Calculated properties

| compound | space group | case | theory | computed Eg [eV] |
|---|---|---|---|---|
| HgAu₂GeS₂Se₂ | C2, No. 5 | - | hybrid DFT (HSE06) | 2.69 |
| CdMg₅O₆ | P2/m, No. 10 | - | DFT (PBEsol) | 2.79 |
| MoLaN₃ | Pmc2₁, No. 26 | +0.8% strain applied along the [010] axis | DFT (LDA) | 0.86 |
| CuSrTeF | P4/nmm, No. 129 | - | r2SCAN+SOC | 1.69 |
| Au₂GaScO₆ | P2/m, No. 10 | - | vdW-DF-C09 | 0.89 |
| Zr3Ti3Te4 | Amm2 | +2% uniaxial strain along [100] | HSE06+D3(BJ) | 0.00 |
| AgBSnO₄ | I4̄, No. 82 | - | hybrid DFT (HSE06) | 2.40 |
| Au₂ScLuO₆ | P2/m, No. 10 | at the lattice parameters of ScGaAu₂O₆ | hybrid DFT (HSE06) | 2.09 |
| CdRbP | P6₃/mmc, No. 194 | - | r2SCAN50 | 3.13 |
| HfTa2Nb2 | P-1 | - | HISS | 0.00 |
| Sc3Ru2Pt | Cmmm | on the lattice of Sc3Ru2Ni | rev-vdW-DF2 | 0.00 |
| Hf2MoSb | P4/mmm | - | rVV10 | 0.00 |
| AuNi₂La₃ | P4/mmm, No. 123 | - | hybrid DFT (HSE06) | 0.00 |
| SnHfSe₄ | C2/m, No. 12 | at the lattice parameters of HfSnS₄ | DFT (r2SCAN) | 0.00 |
| zirconium germanate | Cmmm, No. 65 | under 2 GPa | N12 | 1.64 |
| Sn2TiS6 | C2/m | - | hybrid DFT (HSE06) | 0.86 |